Calculated properties

crystal, case, method, remark, surface excess stress parallel to the cell edge of length 5.04 Å (positive values indicate tension) [N/m], surface stress perpendicular to the 5.04 Å cell edge (tensile positive) [N/m], shear surface stress along the 5.04 Å cell edge (absolute value) [N/m]
freestanding (112)-oriented tetragonal HfO2 (P42/nmc) thin film with a thickness of 8 cation layers, "1 adsorbed HCl per face per 36 Å² surface unit cell, indices based on a 3.6 × 3.6 × 5.2 Å unit cell", r²SCAN+rVV10, not checked against measurements; it may have no barrier to the lower form; only metastable, -1.84, 2.30, 0.64